DFT results

HSE06 run on aluminum nitride, boron substituting for aluminum adjacent to silicon substituting for aluminum, charge 0, spin 1/2, about C1 symmetry, nucleus: Al with 4 N at 1.88 to 1.95 Å, 3.21 Å from the atom with the most spin (remark: the isotropic part lacks core polarization) finished: principal ²⁷Al hyperfine coupling of smallest magnitude = 85.0 MHz, intermediate-magnitude principal value of the ²⁷Al hyperfine tensor = 85.1 MHz, aluminum-27 A-tensor principal value with the largest magnitude = 94.5 MHz